In4P2AsSb [P3m1, #156] was studied in GFN1-xTB (tight binding) (remark: without LO-TO splitting), where its highest-frequency Γ mode without LO–TO splitting equals 336 cm⁻¹. Na2InGaTe4 [I-4] (at 8 GPa) was studied in GGA-PBEsol (remark: without LO-TO splitting), where its highest-frequency Γ mode without LO–TO splitting equals 253 cm⁻¹. CuNiP [F-43m, #216] was studied in SOGGA (remark: without LO-TO splitting), where its highest-frequency Γ mode without LO–TO splitting equals 348 cm⁻¹. Cu2In [C2/c, #15] ((010)-plane biaxial strain: -1.2%) was studied in HSE (remark: without LO-TO splitting), where its highest-frequency Γ mode without LO–TO splitting equals 207 cm⁻¹. Within GGA-PBEsol, kotulskite (PdTe) [P63/mmc] (+1.2% uniaxial strain along [1-100]) (remark: without LO-TO splitting) is found to have a highest-frequency Γ mode without LO–TO splitting of 188 cm⁻¹. Within r²SCAN, Sr2Cu2ZnO2Se2 [I4/mmm, #139] (remark: without LO-TO splitting) is found to have a highest-frequency Γ mode without LO–TO splitting of 502 cm⁻¹. BaCaAu2 [P4/mmm] was studied in PET-OMat-S (machine-learned potential) (remark: without LO-TO splitting), where its highest-frequency Γ mode without LO–TO splitting equals 164 cm⁻¹. Within r²SCAN, GaAlB2N4 [R3m] (remark: without LO-TO splitting) is found to have a highest-frequency Γ mode without LO–TO splitting of 1162 cm⁻¹. Within HSE, AuSnSb [P3m1, #156] (at 3 GPa) (remark: without LO-TO splitting) is found to have a highest-frequency Γ mode without LO–TO splitting of 138 cm⁻¹. PtZr2S3Se3 [P3m1] was studied in r²SCAN+D3(BJ) (remark: without LO-TO splitting), where its highest-frequency Γ mode without LO–TO splitting equals 334 cm⁻¹. LuZrTi2P2 [I4mm, #107] was studied in GGA-PBEsol (remark: without LO-TO splitting), where its highest-frequency Γ mode without LO–TO splitting equals 355 cm⁻¹. Cs3RbLi2P2 [Pm] (-1.5% uniaxial strain along [100]) was studied in GGA-PBEsol (remark: without LO-TO splitting), where its highest-frequency Γ mode without LO–TO splitting equals 504 cm⁻¹. Within r²SCAN, Nb2AlC [R3m, #160] (keeping the Nb2GaC lattice) (remark: without LO-TO splitting) is found to have a highest-frequency Γ mode without LO–TO splitting of 633 cm⁻¹. Hg6S3Se2Te [P-4m2, #115] was studied in Stillinger-Weber (force field) (remark: without LO-TO splitting), where its highest-frequency Γ mode without LO–TO splitting equals 337 cm⁻¹. Within PET-OMat-S (machine-learned potential), SrMgScPt2 [I-4m2, #119] (remark: without LO-TO splitting) is found to have a highest-frequency Γ mode without LO–TO splitting of 291 cm⁻¹. CdGa2Te2Se2 [C2] was studied in r²SCAN (remark: without LO-TO splitting), where its highest-frequency Γ mode without LO–TO splitting equals 236 cm⁻¹. Within GGA-PBEsol, BaZn2AgSi [I4mm, #107] (remark: without LO-TO splitting) is found to have a highest-frequency Γ mode without LO–TO splitting of 256 cm⁻¹. Within HSE, NbCo2Cu [Fm-3m, #225] ((001)-plane biaxial strain: -0.75%) (remark: without LO-TO splitting) is found to have a highest-frequency Γ mode without LO–TO splitting of 259 cm⁻¹. AlBN2 [P3m1, #156] ((0001)-plane biaxial strain: +0.5%) was studied in r²SCAN (remark: without LO-TO splitting), where its highest-frequency Γ mode without LO–TO splitting equals 1022 cm⁻¹. Within GGA-PBEsol, SrHgAsH [P3m1, #156] (remark: without LO-TO splitting) is found to have a highest-frequency Γ mode without LO–TO splitting of 1162 cm⁻¹. Within GGA-PBEsol, InGaAl4P2As4 [Cm, #8] ((100)-plane biaxial strain: +1%) (remark: without LO-TO splitting) is found to have a highest-frequency Γ mode without LO–TO splitting of 419 cm⁻¹. Pb3Hg2SSe4 [R3m, #160] was studied in PET-OMAD-S (machine-learned potential) (remark: without LO-TO splitting), where its highest-frequency Γ mode without LO–TO splitting equals 208 cm⁻¹. Within PET-OMat-S (machine-learned potential), LuYRu2Si2 [P4mm, #99] (remark: without LO-TO splitting) is found to have a highest-frequency Γ mode without LO–TO splitting of 343 cm⁻¹. Within GGA-PBEsol, Ba2V2Se2OF2 [I4/mmm] (-0.75% uniaxial strain along [100]) (remark: not the ground state; doubtful; without LO-TO splitting) is found to have a highest-frequency Γ mode without LO–TO splitting of 485 cm⁻¹.